Q: What does r2SCAN give for an Al substitutional on La complexed with an Y substitutional on La (Al_La–Y_La) in hexagonal La₂O₃ (charge 0, atom: Al with 4 O at 1.79 to 1.81 Å and 1 Y at 3.22 Å, part of the defect)?
A: The ground-state partial charge on aluminum from Bader analysis is 2.45 e.